Calculated properties

Crystal & Symmetry & Theory & Remark & Heat of formation [eV per atom] & expt. \\
\hline
monoclinic O$_7$Y$_2$Zr$_2$ & C2/m, no. 12 & MACE-MPA-0 (machine-learned potential) & - & -3.56 & O7Y2Zr2 (Fm-3m): formation enthalpy -985.18 kcal/mol (298 K) \\
tetragonal AsIn$_5$P$_2$Sb$_2$ & I$\bar{4}$m2, no. 119 & DFT (PBEsol) & - & -0.11 & - \\
hexagonal NbS & P$\bar{6}$m2, no. 187 & hybrid DFT (HSE06) & doubtful: it includes the strain energy of another functional's geometry & -1.04 & - \\
Ca8Ir & Fm-3m & hybrid DFT (HSE06) & doubtful: it includes the strain energy of another functional's geometry & -0.12 & - \\
tetragonal NiSn$_5$U & P4/mmm, no. 123 & DFT (PBEsol) & - & -0.08 & - \\
rhombohedral GaHfS$_2$ & R$\bar{3}$m, no. 166 & MACE-MPA-0 (machine-learned potential) & - & -1.02 & - \\
trigonal C$_4$MoNb$_6$Ta & P3m1, no. 156 & OFR2 & doubtful: it includes the strain energy of another functional's geometry & -0.56 & - \\
CuNi2Se4 & C2/m & DFT (r2SCAN) & - & -0.26 & - \\
V2Ta4C3N3 & P3m1 & r²SCAN+rVV10 & - & -0.82 & - \\
orthorhombic GeMo$_2$Nb$_4$Si$_3$ & Immm, no. 71 & DFT (PBEsol) & - & -0.55 & - \\
hexagonal InPdPtY & P6$_3$mc, no. 186 & DFT (LDA) & doubtful: it includes the strain energy of another functional's geometry & -0.94 & - \\
tetragonal CuS$_2$Tl & P$\bar{4}$m2, no. 115 & DFT (PBEsol) & - & -0.25 & CuS2Tl (phase not stated): formation enthalpy -98.6 kJ/mol (298 K, EMF) \\
rhombohedral BiCuSSi & R3m, no. 160 & LAK & - & -0.11 & - \\
tetragonal C$_2$CoLa$_2$ & I4/mmm, no. 139 & MACE-MPA-0 (machine-learned potential) & - & -0.06 & - \\
cubic Al$_3$Co$_8$Fe$_4$Si & Pm$\bar{3}$m, no. 221 & PET-OMat-S (machine-learned potential) & - & -0.37 & - \\
In4SbAs3Si4S4 & R3m & DFT (PBEsol) & - & -0.03 & - \\